Simulation summary

Within PBEsol on HSE06 geometries, the Nb(Zr)–O(i) pair in baddeleyite (zirconia) (charge 0, spin 1/2, about C1 symmetry, nucleus: Zr with 7 O at 2.06 to 2.30 Å, 3.13 Å from the atom with the most spin) (remark: this charge is never the stable one; the isotropic part lacks core polarization) is found to have an axial ⁹¹Zr hyperfine coupling b (A∥ = a + 2b) of 0.20 MHz.